Simulation summary

| Formula | Space group | System | Functional | Remark | Result |
|---|---|---|---|---|---|
| YRuAl11 | C2/m | - | PBEsol | - | density of states within about 0.4 eV of the Fermi energy 0.420 states/eV per atom |
| Sc₂Pd₅Al | Pbam, #55 | - | PBEsol | - | density of states within about 0.4 eV of the Fermi energy 0.536 states/eV per atom |
| Zr₃Pt | Pm3̄n, #223 | - | r2SCAN | - | density of states within about 0.4 eV of the Fermi energy 1.036 states/eV per atom |
| TaCuGa₂ | P4/mmm, #123 | Ge_Ga, site fraction 1/16 | HSE06 | - | density of states within about 0.4 eV of the Fermi energy 0.197 states/eV per atom |
| 1T-palladium ditelluride | - | Cd_Pd, Cd doping level: 16.7% | revTPSS | - | density of states within about 0.4 eV of the Fermi energy 0.478 states/eV per atom |
| Au₁₂CuIn₃ | P4/mmm, #123 | v_In× (site 2 of 2), 32-site supercell | PBEsol | - | density of states within about 0.4 eV of the Fermi energy 0.310 states/eV per atom |
| D022 VPt3 | I4/mmm | As substituting for Pt (site 2 of 2), 1 in 24 | r2SCAN | - | density of states within about 0.4 eV of the Fermi energy 0.756 states/eV per atom; spin polarisation of the electronic states near the Fermi level 41.75 %; largest on-site spin moment 1.519 μ_B |
| Ta₃Ru₄Al | P4/mmm, #123 | - | vdW-DF2 | - | density of states within about 0.4 eV of the Fermi energy 0.602 states/eV per atom |
| TiSn₂PtSe₈ | P2/m, #10 | v_Se× (next to 2 Sn and 1 Ti), 24-site supercell | BEEF-vdW | - | density of states within about 0.4 eV of the Fermi energy 0.224 states/eV per atom |
| Co₂Cu₂Ag₃Al | P4mm, #99 | - | BEEF-vdW | - | density of states within about 0.4 eV of the Fermi energy 0.730 states/eV per atom; largest on-site spin moment 1.666 μ_B |
| FeNiAs | P6̄2m, #189 | Co_Ni, site fraction 1/9 | PBEsol | not the ground state | density of states within about 0.4 eV of the Fermi energy 0.829 states/eV per atom; spin polarisation of the electronic states near the Fermi level -52.22 %; net μ_spin per cell 13.22 μ_B; largest on-site spin moment 1.729 μ_B |
| TaNbRu₃Co₃ | P4̄m2, #115 | Ir_Ru (next to 4 Co, 4 Nb and 4 Ru), Ir doping level: 8.33% | PBEsol | - | density of states within about 0.4 eV of the Fermi energy 1.081 states/eV per atom |
| D024 ZrPd3 | P63/mmc | - | v2-sregTM | - | density of states within about 0.4 eV of the Fermi energy 0.201 states/eV per atom |
| Sr₃Zr₂RuO₉ | P4/mmm, #123 | Oᵢ×, 30-site supercell | r2SCAN+D3(BJ)-ATM | - | density of states within about 0.4 eV of the Fermi energy 0.143 states/eV per atom; spin polarisation of the electronic states near the Fermi level -83.50 %; net μ_spin per cell 6.093 μ_B; largest on-site spin moment 1.261 μ_B |
| YPdAu₄ | R3m, #160 | - | v2-sregTM | - | density of states within about 0.4 eV of the Fermi energy 0.429 states/eV per atom |
| La2AuZnSi2 | P-6m2 | - | PBEsol | - | density of states within about 0.4 eV of the Fermi energy 0.691 states/eV per atom |